DFT results

- zirconium(III) nitride (Fm3̄m, no. 225), W solute, rich limits set by the pure elements or spontaneous vacancies, ignoring other compounds: RPBE on r2SCAN geometries (remark: the same calculation in r2SCAN missed its lab check) activation energy for Zr-vacancy-mediated diffusion at equilibrium under Zr-rich conditions, referenced to the most stable site 5.41 eV, equilibrium Ea for Zr-vacancy-assisted diffusion from the ground-state site, N-rich 3.44 eV